Compound, Symmetry, Functional, Formation energy from the elements [eV/atom]
cubic Mn4Ni7Sn6, "Im-3m, No. 229", DFT-r2SCAN, -0.09
triclinic TlBi7Ga15IrO36, "P1, No. 1", r²SCANh, -1.75
monoclinic BaTeS3, "P21/m, No. 11", r²SCAN+rVV10, -1.08
orthorhombic Ba2NbVC2N2, "Pmma, No. 51", DFT-r2SCAN, -0.77
orthorhombic ZrGaGe2, "Cmcm, No. 63", DFT-r2SCAN, -0.44
orthorhombic Li2Ca9Sn3O4, "Cmmm, No. 65", r²SCAN+rVV10, -1.82
hexagonal TlSi3As3, "P63/m, No. 176", r²SCAN+rVV10, -0.03
hexagonal ZnNb4S8, "P63mc, No. 186", DFT-r2SCAN, -1.20
Cs2Mg2Mo3O12, P213, DFT-r2SCAN, -2.45
hexagonal TaRu7, "P-6m2, No. 187", DFT-r2SCAN, -0.10
Ra4CuAsS3, P63/mmc, DFT-r2SCAN, -1.75
barium metal-I, -, r²SCAN+rVV10, 0.00